DFT results

compound  symmetry  system  theory  remark  result
an O vacancy near the interface of amorphous SiO2 on amorphous InGaZnO4  -  6.4 Å into the amorphous InGaZnO4 from interface 1, at a site bonded to 1 Ga + 1 In + 1 Zn, Fermi level at the VBM of amorphous InGaZnO4, against O2 molecules  HSE  one site in one model; not checked against measurements  formation energy (charge +1) 1.54 eV; formation energy (charge 0) 3.72 eV
perovskite SrTiO₃ with 1 Al substituting for Ti and 1 H interstitial per 4 formula units  -  lowest-energy configuration found, zero stress, space group P1, pseudocubic axes with a ≤ b ≤ c  PBEsol on r2SCAN+rVV10 geometries  not checked against measurements  mean Born effective charge of Al along a 3.99 e; mean Born effective charge of Al along b 4.06 e; mean Born effective charge of Al along c 3.55 e; mean Born effective charge of O along a -2.79 e; mean Born effective charge of O along b -2.84 e; mean Born effective charge of O along c -2.72 e
cubic Mo  Im3̄m, no. 229  [211] tensile deformation with full transverse and shear relaxation  r²SCAN  -  strain energy (at 1% tensile strain) 1.4 meV/atom; strain energy (at 2.5% tensile strain) 8.5 meV/atom; strain energy (at 5% tensile strain) 32.4 meV/atom; strain energy (at 7.5% tensile strain) 68.5 meV/atom; strain energy (at 10% tensile strain) 113.7 meV/atom; strain energy (at 12.5% tensile strain) 164.8 meV/atom
the gas-phase reaction Zn(vinyl)Cl → ZnHCl + C2H2  -  -  r2SCAN-D4//PBE0-D3(BJ)  not checked against measurements  reaction enthalpy at 298 K 171.3 kJ/mol
Al(CH₃CH(CH₂)CH₃)F₂ fragment on the aluminum-terminated Al₃Ta(110) surface  -  -  detailed balance with unit sticking on optB88-vdW//rev-vdW-DF2  the same calculation in rev-vdW-DF2 missed its lab check on binding energies  log10 of the desorption rate constant in s⁻¹ (200 °C) -5.7; log10 of the desorption rate constant in s⁻¹ (300 °C) -1.5; log10 of the desorption rate constant in s⁻¹ (400 °C) 1.4
clean GaN(101̄0)  -  reaction Hf(NMe2)4 → Hf(NMe2)3* + NMe2* (dissociative adsorption), in-plane supercell area 0.99 nm²  r2SCAN+rVV10  this method missed its lab check on barriers; a higher saddle may lie on the way; crowded by its periodic images; other bonds change too  activation barrier (from the adsorbed state) 0.55 eV; transition-state energy (relative to the separated reactants) -4.19 eV; reverse barrier 0.14 eV
am-SiO₂ with 4.1 F per nm² of surface  -  ligand transfer F* + HCl → Cl* + HF, which hands Cl to a top Si atom (originally bonded to 3 O and 1 F), 1.45 nm² slab cell  r2SCAN+rVV10  one patch of a glass that a learned potential made  length of the new Cl-Si bond in the product 2.01 Å
H-covered 4H-SiC(0001)  -  reaction SiCl2(g) + H* → SiHCl2* (insertion in a surface bond) at a surface Si atom, 0.98 nm² cell  HSE06-D3(BJ)//r2SCAN+rVV10  not checked against measurements  activation barrier (from the adsorbed state) 0.67 eV; transition-state energy (relative to the separated reactants) 0.15 eV; reverse barrier 1.71 eV; overall barrier (largest rise from any state to a later one) 0.67 eV